We ran r2SCAN ΔSCF on r2SCAN+rVV10 geometries on a surface Zr atom (bonded to 6 O, and to C of the adsorbate; 1.2 Å below the adsorbate-free surface's top heavy atom) beside intact adsorbed MgCp2 on hydroxylated monoclinic ZrO2(-111) surface (4.5 bridging OH/nm²) (coverage = 0.75/nm2) (remark: its lab check passed, but had no case like this; partly dissociated, with a bond stretched by over 18%; its calibration, in a metal, may not carry over; a bond of the surface opens; less sure, as electrons probably drifted into a level that the hole pulls down; less sure for a transition metal in a compound) and found that its Zr 3d5/2 core ionization energy (relative to the vacuum level of the surface with no adsorbate, calibrated using one experimental peak) is 186.20 eV.